Q: What does HSE06 give for FeNi3 [Pmmn, #59] (-3% (001) biaxial strain)?
A: The DOS within ~0.2 eV of EF is 0.293 states/eV per atom, the electron spin polarization in an energy window around EF is -31.05 % and the largest single-site spin moment (m_max) is 3.353 μ_B.
As measured, unstrained FeNi3 (Cu3Au type (L1_2), Pm-3m) has an ordered moment of 2.97 μB (for Fe, 298 K, neutron diffraction and magnetization).

Q: What does MGGAC give for IrErSi3 [I4mm, #107] (-0.8% [001] uniaxial strain)?
A: The DOS within ~0.2 eV of EF is 1.095 states/eV per atom, the electron spin polarization in an energy window around EF is -79.44 % and the largest single-site spin moment (m_max) is 2.631 μ_B.

Task: estimate the HSE06 result for Sn3Si6C [Imm2, #44] (+1% (001) biaxial strain) (remark: doubtful: the k-mesh, or the interpolation on it, may be too coarse).
Answer: DOS within ~0.2 eV of EF 0.097 states/eV per atom

Task: estimate the r2SCAN+D3(BJ)-ATM result for Hf2ReS3Se3 [Cm] (+1% biaxial strain in the (001) plane, other dimensions held).
Answer: DOS within ~0.2 eV of EF 0.165 states/eV per atom

Task: estimate the r2SCAN-L result for Pd2Nb [Immm, #71] (P = 12 GPa).
Answer: DOS within ~0.2 eV of EF 0.585 states/eV per atom and mean magnitude of the group velocity on the Fermi surface 5.780 10⁵ m/s

Task: estimate the r²SCAN result for iron monotelluride (FeTe) [P63/mmc, #194].
Answer: DOS within ~0.2 eV of EF 0.852 states/eV per atom, mean magnitude of the group velocity on the Fermi surface 3.579 10⁵ m/s, electron spin polarization in an energy window around EF -42.65 % and largest single-site spin moment (m_max) 2.846 μ_B
Experiment gives FeTe (P4/nmm) an ordered moment of 2 μB (for Fe, approximate value, slight excess Fe, neutron diffraction).

Task: estimate the rVV10 result for MoWNbSe6 [P3m1, #156].
Answer: DOS within ~0.2 eV of EF 0.341 states/eV per atom, isotropic shear modulus μ (Hill approximation) 29.44 GPa, Hill Young's modulus EH 73.86 GPa, elastic tensor component C11 156.4 GPa, elastic tensor component C12 44.67 GPa and elastic tensor component C13 16.93 GPa

Q: What does PBEsol give for WSi [P4/nmm, #129]?
A: The DOS within ~0.2 eV of EF is 0.235 states/eV per atom, the mean magnitude of the group velocity on the Fermi surface is 4.780 10⁵ m/s, the isotropic shear modulus μ (Hill approximation) is 171.4 GPa, the Hill Young's modulus EH is 420.3 GPa, the elastic tensor component C11 is 394.8 GPa and the elastic tensor component C12 is 182.1 GPa.

Q: What does r²SCAN give for Al5Ag3 [Cm, #8] (+1% (001) biaxial strain)?
A: The DOS within ~0.2 eV of EF is 0.253 states/eV per atom, the energy relative to the unstrained structure is 1.647 meV atom⁻¹ and the mean in-plane normal stress in the tension-positive convention is 1.631 GPa.

Task: estimate the LDA result for SiPd2 [I4/mmm] (+2.25% shear strain between [100] and [001]).
Answer: DOS within ~0.2 eV of EF 0.361 states/eV per atom

Q: What does PBEsol give for Sc4CoPt3 [Pmm2]?
A: The DOS within ~0.2 eV of EF is 0.818 states/eV per atom and the electron spin polarization in an energy window around EF is -0.30 %.

Q: What does r²SCAN give for Cu3Au [I4/mmm, #139] (+3% [001] uniaxial strain)?
A: The DOS within ~0.2 eV of EF is 0.268 states/eV per atom, the mean magnitude of the group velocity on the Fermi surface is 10.97 10⁵ m/s, the energy relative to the unstrained structure is 3.078 meV atom⁻¹ and the axial stress under uniaxial loading (tensile positive) is 2.500 GPa.

Q: What does HSE06 give for Sn2Ru2Sr [I4/mmm, #139]?
A: The DOS within ~0.2 eV of EF is 0.254 states/eV per atom.

Task: estimate the r²SCAN result for YScFe2CGe2 [Cm].
Answer: DOS within ~0.2 eV of EF 0.522 states/eV per atom

Q: What does PBEsol give for PbSnPd5 [P4/mmm, #123] (fixed Pd5SnGe cell)?
A: The DOS within ~0.2 eV of EF is 0.182 states/eV per atom.

Task: estimate the PBEsol result for Cu8Nb [I4/mmm, #139].
Answer: DOS within ~0.2 eV of EF 0.677 states/eV per atom